LaOI on SbI3; r2SCAN+rVV10 with HSE06 band edges; conduction band offset (top layer relative to the bottom layer): 1.55 eV
rhombohedral MoS$_2$(0001)/rhombohedral GeSb$_2$Te$_4$(0001), coincidence cell 2; r2SCAN+rVV10 with HSE06 band edges; valence band offset (film relative to the substrate): -0.885 eV; conduction band offset (film relative to the substrate): 0.298 eV
Fm-3m Pd(100) on C2/m Al2O3(100), fit 2; r2SCAN+rVV10 (remark: this method failed a lab check: work of separation); ideal work of separation: 0.886 J m⁻²
BaSi2-type BaGe$_2$; r2SCAN+rVV10; mass per unit volume: 5.22 g/cc; energy above the lowest-energy combination of other phases: -48 meV per atom; cohesive energy: 4.09 eV atom⁻¹ [observed: density 5.14 g/cm³ (orthorhombic BaSi2 type)]
orthorhombic CrSBr(001)/hexagonal WSe$_2$(0001); r2SCAN+rVV10 with HSE06 band edges; valence band offset (film relative to the substrate): -1.47 eV; conduction band offset (film relative to the substrate): -1.15 eV
La$_3$CS$_2$ (Fddd, orthorhombic); r2SCAN; first-step mass gain due to Al uptake: 1.6 %
R-3m RbErS2(0001) on R-3c Al2O3(0001); r2SCAN+rVV10; ideal work of separation: 0.485 J m⁻²; minimum distance across the interface d$_{min}$: 2.51 Å; interfacial dipole: -2.68 eV
AgMg(110)/ThO$_2$(111) interface; r2SCAN+rVV10 with HSE06 band edges; electron barrier height: 1.98 eV
cubic ZnSe$_2$(100)/tetragonal NdOBr(001); r2SCAN+rVV10; ideal work of separation: 0.213 J m⁻²; minimum distance across the interface d$_{min}$: 3.47 Å; interfacial dipole: 0.0414 eV
cubic Laves phase YNi$_2$(111) on top of trigonal Ag$_2$BaS$_2$(0001); r2SCAN+rVV10 with HSE06 band edges (remark: this method failed a lab check: a barrier's change between two metals on one substrate); electron barrier height: -0.0522 eV; hole barrier height: 2.04 eV
TiTaC2 (I41/amd); r2SCAN; reaction exothermicity with solid nickel: 0.00 eV per Ni atom; first-step mass gain due to Ni uptake: 0.0 %
tetragonal TaMoN(001)/L-Mg$_2$NF(001); r2SCAN+rVV10; minimum distance across the interface d$_{min}$: 2.07 Å; interfacial dipole: 1.44 eV